Compound  Symmetry  Method  Shear modulus μ [GPa]  Young's modulus (Y) [GPa]
Pb₂Ni₂O₇  Fd-3m  r2SCAN meta-GGA  50  137